Computed values

MS-B86bl gives MnIrCoAl in P4/nmm (+0.8% uniaxial strain along [001]) a magnetic moment per atom of 1.08 Bohr magnetons per atom.

GGA-PBEsol gives Fe3Pd3Mn2 in Pmmm (-0.8% biaxial strain in the (001) plane) (remark: not the ground state) a magnetic moment per atom of 2.05 Bohr magnetons per atom.